Calculated properties

α-quartz silica in P3₂21, N at an interstitial site (Nᵢ), charge 0, spin 1/2, about C1 symmetry, nucleus: O with 2 Si at 1.60 to 1.61 Å, 2.65 Å from the atom with the most spin by r²SCAN on HSE06 geometries (remark: in a test radical the isotropic part was over 25% off the all-electron value) → isotropic ¹⁷O hyperfine coupling a -7.55 MHz, axial ¹⁷O hyperfine coupling b (A∥ = a + 2b) -1.91 MHz